[DFT-PBE] tetragonal RbLiH2 in No. 123: elastic constant C13 = 8.52 GPa, elastic constant C33 = 34.23 GPa, elastic constant C44 = 12.09 GPa, Poisson's ratio (Hill average) = 0.208, longitudinal speed of sound in a polycrystal = 4.051 km/s, transverse speed of sound in a polycrystal = 2.461 km/s
[PBEsol+U] trigonal Cu3In2GaO6 in No. 164: elastic constant C13 = 102.8 GPa, elastic constant C33 = 366.7 GPa, elastic constant C44 = 14.03 GPa, Poisson's ratio (Hill average) = 0.382, longitudinal speed of sound in a polycrystal = 5.364 km/s, transverse speed of sound in a polycrystal = 2.342 km/s
[DFT-PBEsol] ZrSiC2 in P63mc: elastic constant C13 = 124.9 GPa, elastic constant C33 = 251.5 GPa, elastic constant C44 = 16.65 GPa, Poisson's ratio (Hill average) = 0.381
[PBE+D3(BJ)] tetragonal Au2BrF in No. 109: elastic constant C13 = 23.98 GPa, elastic constant C33 = 59.21 GPa, elastic constant C44 = 4.14 GPa, Poisson's ratio (Hill average) = 0.397, longitudinal speed of sound in a polycrystal = 1.839 km/s, transverse speed of sound in a polycrystal = 0.761 km/s
[DFT-PBE] trigonal Mg3SSe2 in No. 156: elastic constant C13 = 31.33 GPa, elastic constant C33 = 83.31 GPa, elastic constant C44 = 14.81 GPa, Poisson's ratio (Hill average) = 0.340, longitudinal speed of sound in a polycrystal = 5.012 km/s, transverse speed of sound in a polycrystal = 2.468 km/s
[rVV10] GeBiSbTe4 in R-3m: elastic constant C13 = 23.88 GPa, elastic constant C33 = 45.56 GPa, elastic constant C44 = 27.21 GPa, Poisson's ratio (Hill average) = 0.241
[DFT-PBEsol] trigonal CdSiCS in No. 156: elastic constant C13 = 59.87 GPa, elastic constant C33 = 329.7 GPa, elastic constant C44 = 42.29 GPa, Poisson's ratio (Hill average) = 0.277, longitudinal speed of sound in a polycrystal = 6.450 km/s, transverse speed of sound in a polycrystal = 3.583 km/s
[DFT-PBEsol] trigonal CSi3 in No. 156: elastic constant C13 = 92.01 GPa, elastic constant C33 = 309.3 GPa, elastic constant C44 = 63.83 GPa, Poisson's ratio (Hill average) = 0.277, Vickers hardness (empirical estimate) = 8.566 GPa, longitudinal speed of sound in a polycrystal = 8.167 km/s
[DFT-r2SCAN] trigonal B2NP in No. 156: elastic constant C13 = 54.61 GPa, elastic constant C33 = 678.5 GPa, elastic constant C44 = 176.6 GPa
[DFT (LDA)] Janus SnSSe: elastic constant C13 = 19.44 GPa, elastic constant C33 = 31.95 GPa, elastic constant C44 = 11.37 GPa, Poisson's ratio (Hill average) = 0.261
[DFT (LDA)] tetragonal Mg5S4Se in No. 139: elastic constant C13 = 41.48 GPa, elastic constant C33 = 158.3 GPa, elastic constant C44 = 53.92 GPa, Poisson's ratio (Hill average) = 0.219, longitudinal speed of sound in a polycrystal = 7.029 km/s, transverse speed of sound in a polycrystal = 4.218 km/s
[DFT-PBE] Li7Ag2N3 in R-3m: elastic constant C13 = 21.79 GPa, elastic constant C33 = 220.9 GPa, elastic constant C44 = 23.22 GPa
[DFT-PBE] rhombohedral GaBP2 in No. 160: elastic constant C13 = 43.67 GPa, elastic constant C33 = 266.3 GPa, elastic constant C44 = 72.43 GPa, Poisson's ratio (Hill average) = 0.197, Vickers hardness (empirical estimate) = 11.80 GPa, longitudinal speed of sound in a polycrystal = 7.503 km/s
[PBE+D3] rhombohedral Lu2AsBi in No. 166: elastic constant C13 = 50.36 GPa, elastic constant C33 = 111.2 GPa, elastic constant C44 = 60.94 GPa, Poisson's ratio (Hill average) = 0.239, longitudinal speed of sound in a polycrystal = 3.524 km/s, transverse speed of sound in a polycrystal = 2.064 km/s
[DFT-PBE] trigonal In4V2O7 in No. 164: elastic constant C13 = 14.75 GPa, elastic constant C33 = 51.38 GPa, elastic constant C44 = 6.72 GPa, Poisson's ratio (Hill average) = 0.370, longitudinal speed of sound in a polycrystal = 3.051 km/s, transverse speed of sound in a polycrystal = 1.387 km/s
[DFT-PBEsol] ZnSiN2 in R3m: elastic constant C13 = 95.63 GPa, elastic constant C33 = 369.6 GPa, elastic constant C44 = 77.26 GPa, Poisson's ratio (Hill average) = 0.284, longitudinal speed of sound in a polycrystal = 8.014 km/s, transverse speed of sound in a polycrystal = 4.398 km/s